DFT results

| crystal | space group | case | theory | band gap of the bands used, in HSE06 with spin-orbit coupling [eV] |
|---|---|---|---|---|
| Ir$_2$Si$_3$S$_3$ | R$\bar{3}$, #148 | temperature: 900, bands: hse06, carriers: holes, doping: 19 | r2SCAN's bands fitted to HSE06's (with spin-orbit coupling) | 1.76 |
| AcP | Fm$\bar{3}$m, #225 | temperature: 300, bands: hse06, carriers: electrons, doping: 19 | r2SCAN's bands fitted to HSE06's (with spin-orbit coupling) | 0.48 |